Calculated properties

Ga5AlN6 in Cm, Pb_Ga center (site 3 of 5), 1 in every 15 substituted by PBE+D3 (remark: doubtful) -> net spin moment of the cell 0.926 μB, largest spin moment on one atom 0.123 μB
Zn2SiGeAs4 in I-4, Bi substituting for Ge, 1 in 4 by HSE03 (remark: doubtful) -> net spin moment of the cell 0.500 μB, largest spin moment on one atom 0.042 μB
Ge2SSe, Sb substituting for S (site 1 of 2) in a sheet, 25% Sb by DFT-LDA (remark: doubtful: the moment doesn't fit the electron count, so bands are partly filled on this k-mesh) -> net spin moment of the cell 0.544 μB, largest spin moment on one atom 0.126 μB
wurtzite ZnO in P63mc, P substituting for O, 1 in 18 by DFT (PBEsol) -> net spin moment of the cell 1 μB, largest spin moment on one atom 0.224 μB
ScIn2AlN4 in C2/m, neutral N_i center, periodic cell with 32 atoms by DFT (PBEsol) -> net spin moment of the cell 1 μB, largest spin moment on one atom 0.244 μB
alpha-CdSO4 in Pmn2_1, Li_Cd center, 1 in every 4 substituted by PBE+D3(BJ) (remark: doubtful) -> net spin moment of the cell 0.000 μB, largest spin moment on one atom 0.000 μB
MnZrO3 in R-3, neutral H_i center, periodic cell with 40 atoms by DFT (PBEsol) -> net spin moment of the cell 1 μB, largest spin moment on one atom 3.933 μB
Ga3BAs4 in P-43m, neutral H_i center, periodic cell with 32 atoms by vdW-DF-cx -> net spin moment of the cell 1 μB, largest spin moment on one atom 0.462 μB
ScAlO3 in R32, F_O center (next to 2 Al), 16.7% F doping by WC -> net spin moment of the cell 1 μB, largest spin moment on one atom 0.335 μB
ordered Hf0.5Zr0.5O2 in I4_1/a, neutral V_Zr center, periodic cell with 24 atoms by DFT (PBEsol) (remark: doubtful: the cell isn't fully relaxed) -> net spin moment of the cell 4.001 μB, largest spin moment on one atom 0.596 μB
ordered Ga0.25Al0.75N in Pm, Cd_Al center (site 1 of 3), 1 in every 12 substituted by DFT-LDA -> net spin moment of the cell 1 μB, largest spin moment on one atom 0.441 μB
roquesite (CuInS2), Ni_Cu center, 1 in every 8 substituted by DFT (PBE) -> net spin moment of the cell 1.074 μB, largest spin moment on one atom 0.723 μB